Computed values

monoclinic MgZn2Si3N6 (Cm, No. 8)
functional: rev-vdW-DF2
remark: doubtful
mh* (harmonic average over directions): 0.693 m0

In5GaSe6 (Cm)
functional: PBE+D3(BJ)
mh* (harmonic average over directions): 0.106 m0

tetragonal Sr2SeS (P4/mmm, No. 123)
functional: r²SCAN+D3(BJ)
mh* (harmonic average over directions): 0.495 m0
SrSe–SrS mixing energy (Fm-3m endmembers as reference): 14.23 meV/atom

monoclinic Sn2Ge6S3Se5 (Pm, No. 6)
functional: LDA
mh* (harmonic average over directions): 0.288 m0